Computed values

CoCp2 adsorbed on bare Ta(110), coverage 0.81 per nm², intact | rev-vdW-DF2 (remark: partly dissociated, with a bond stretched by over 18%; at best metastable, as a reacted form is lower in r2SCAN+rVV10) | shortest adsorbate–surface Co–Ta distance 2.40 Å